Calculated properties

According to PBE+U, Cs3YV2O8 (P-3m1, no. 164) has an E_f of -2.72 eV/atom.

At the rev-vdW-DF2 level, PbZnS2 (P-6m2, no. 187) shows an effective mass of electrons of 0.26 m₀.

At the DFT (PBEsol) level, Bi2GaInS6 (P-6m2) (+1.5% uniaxial strain along [0001]) shows a cell volume per atom of 24.4 Å^3/atom.

According to DFT (PBEsol), CaVAsO6 (Cm, no. 8) ((001) in-plane biaxial strain of -1%) (remark: doubtful) has a hole effective mass m_h* harmonically averaged over directions of 5.822 m₀.

At the r2SCAN meta-GGA level, B2 RuAl (Pm-3m) (+2% uniaxial strain along [111]) (remark: without LO-TO splitting) shows a top zone-centre optical mode of 329 cm^-1.

At the rev-vdW-DF2 level, Mg3GeO4 (Cm, no. 8) shows a unit-cell edge length a of 4.284 Å, a lattice parameter b of 4.220 Å, a cell parameter along the c axis of 9.796 Å, a calculated density of 4.005 g cm⁻³, an average nearest-neighbour interatomic distance of 2.019 Å and a conventional-cell β of 101.2 degrees.

At the MACE-MPA-0 (machine-learned potential) level, InGaAl2N4 (P-42m, no. 111) ((100) in-plane biaxial strain of +3%) shows a strain energy per atom of 14.71 meV/atom and an avg. in-plane stress (+ = tension) of 6.212 GPa.

According to DFT (PBEsol), Au3Cu3Sn2 (Amm2) (+3% uniaxial strain along [100]) has a unit-cell edge length a of 4.469 Å, a lattice parameter b of 6.020 Å, a cell parameter along the c axis of 9.835 Å, a calculated density of 12.79 g cm⁻³, an average nearest-neighbour interatomic distance of 2.669 Å and a smallest first-neighbour distance of tin of 2.723 Å.

According to PET-MAD-S 1.6 (machine-learned potential), CdZnW2O8 (P2, no. 3) has a bulk modulus of 134 GPa.

At the DFT-LDA level, FeNiTe2 (P-3m1, no. 164) ((10-10) in-plane biaxial strain of -3%) shows an average DOS within approximately ±0.2 eV of the Fermi level of 0.935 states/eV per atom, a mean Fermi velocity ⟨v_F⟩ of 3.049 10⁵ m/s, a strain energy per atom of 21.81 meV/atom and an avg. in-plane stress (+ = tension) of -7.204 GPa.

According to PBE+D3, LiBiO3 (R-3) has a hole effective mass m_h* harmonically averaged over directions of 3.271 m₀, a Hill shear modulus of 27.25 GPa, an isotropic Young's modulus in the Voigt–Reuss–Hill (VRH) scheme of 72.41 GPa, a relative energy vs. the R-3c polymorph of -16.39 meV/atom and a Hill-averaged Poisson ratio of 0.329.

At the CHGNet 0.3.0 (machine-learned potential) level, Si2GeO6 (C2, no. 5) ((001) in-plane biaxial strain of -3%) shows a strain energy per atom of 4.884 meV/atom and an avg. in-plane stress (+ = tension) of -1.866 GPa.

At the DFT (PBEsol) level, RhCo2CuAl2 (P-4m2) shows a cell volume per atom of 14.9 Å^3/atom.

According to PBE+U, Zn3InMnO6 (Cm, no. 8) has an E_f of -1.87 eV/atom.

According to DFT (PBE), Ni2Cu3 (C2/m, no. 12) ((001) in-plane biaxial strain of +2.4%) has a unit-cell edge length a of 8.148 Å, a lattice parameter b of 3.677 Å, a cell parameter along the c axis of 5.721 Å, a calculated density of 8.743 g cm⁻³, an average nearest-neighbour interatomic distance of 2.493 Å and a smallest first-neighbour distance of copper of 2.490 Å.

According to revPBE, NiCuAl2 (P4/mmm, no. 123) (uniaxial [001] strain of +3%) has an average DOS within approximately ±0.2 eV of the Fermi level of 0.239 states/eV per atom, a mean Fermi velocity ⟨v_F⟩ of 9.002 10⁵ m/s and a uniaxial stress (tension positive) of 1.879 GPa.

At the PET-OMat-S (machine-learned potential) level, ordered Si0.5Sn0.5 (R-3m, no. 166) shows a cell volume per atom of 27.9 Å^3/atom.

At the rev-vdW-DF2 level, SnMoS4 (P3m1) (at 2 GPa) shows a unit-cell edge length a of 3.447 Å, a cell parameter along the c axis of 11.35 Å, a calculated density of 4.878 g cm⁻³, an average nearest-neighbour interatomic distance of 2.491 Å, a smallest first-neighbour distance of tin of 2.525 Å and a longest Sn bond length in the first coordination shell of 2.529 Å.

At the PBE+D3(BJ) level, Mo2SbTe3 (P3m1) (on the lattice of Bi2SbTe3) shows an average nearest-neighbour interatomic distance of 2.798 Å and an average first-shell bond length around the Mo site of 2.778 Å.

At the DFT (PBE) level, a free-standing 2D crystal of HfSe2 (biaxial strain ε_∥ = +0.8%) (remark: without LO-TO splitting) shows a top zone-centre optical mode of 218 cm^-1.

At the DFT-LDA level, CaYSbS (P4/mmm, no. 123) shows an average DOS within approximately ±0.2 eV of the Fermi level of 0.054 states/eV per atom.

According to DFT-LDA, ScInN2 (Pmn21) (+0.8% uniaxial strain along [001]) has a cell volume per atom of 14.5 Å^3/atom.

According to rSCAN, Na2TeO (P31m, no. 157) (remark: doubtful: it includes the strain energy of another functional's geometry) has an E_f of -1.03 eV/atom.

According to r2SCAN+rVV10, LiSb2NbO6 (P4mm, no. 99) has a theoretical smallest direct gap of 1.325 eV.

According to DFT (PBEsol), CoPdPt2Ge2Si2 (I4mm, no. 107) ((001) in-plane biaxial strain of +1.5%) has a strain along the (001) plane normal of -1.070 %.

According to DFT-LDA, ordered Ga0.5Al1.5Se3 (Cm, no. 8) (remark: doubtful: it includes the strain energy of another functional's geometry) has an E_f of -0.73 eV/atom.

At the DFT-LDA level, Ge2ZrTiO6 (P4mm) shows a theoretical bandgap energy of 1.33 eV.

At the revPBE+D3(BJ) level, α-HgS ((0001) in-plane biaxial strain of -3%) shows a hole effective mass m_h* harmonically averaged over directions of 0.698 m₀, a strain energy per atom of 6.328 meV/atom and an avg. in-plane stress (+ = tension) of -1.567 GPa.

According to DFT (PBE), FeCo6Pt7 (P4/mmm, no. 123) ((001) in-plane biaxial strain of -0.5%) has a magnetic moment of 1.22 μB/atom.

At the MACE-MPA-0 (machine-learned potential) level, In3GaAs3P (Amm2, no. 38) shows a cell volume per atom of 27.5 Å^3/atom.

According to HSE03, In2GaAl3N6 (P3m1, no. 156) has a theoretical smallest direct gap of 3.451 eV.

According to r2SCAN+D3(BJ), ZrSSe (R3m, no. 160) has a calculated density of 4.661 g cm⁻³, an average nearest-neighbour interatomic distance of 2.623 Å, a unit-cell edge length a of 3.626 Å and a mean Zr-site bond distance (CN = 6) of 2.646 Å.